DFT results

## GaIn5PSb5 (Cm)
SevenNet-l3i5 (machine-learned potential) results
formation energy from the elements: -0.13 eV/atom

## BiSbSe2Te, Si incorporated on the Sb sublattice in a sheet, 1 in 7
r²SCAN results
cell parameter a: 4.164 angstrom
thickness excluding van der Waals radii: 7.075 angstrom
doped-site bond distance d_avg, averaged over the 6 nearest neighbours: 2.755 angstrom
change in the in-plane area per atom: -1.080 %

## reidite (zirconium silicate)
GGA-PBE results
cell parameter a: 4.772 angstrom
unit cell dimension c: 10.62 angstrom
experiment: a = 4.734 Å (scheelite)

## ordered Zr0.25Ti0.75Li (I4mm)
PET-OMat-S (machine-learned potential) results
VRH shear modulus G: 16.63 GPa
aggregate Young's modulus Y (VRH): 42.08 GPa
maximum phonon frequency at Γ (simulation cell): 360.4 cm-1
formation energy referenced to the P4/nmm phases of ZrLi and TiLi: 10.04 meV/atom
ν_H: 0.265
aggregate compressional wave velocity V_P: 4.302 km/s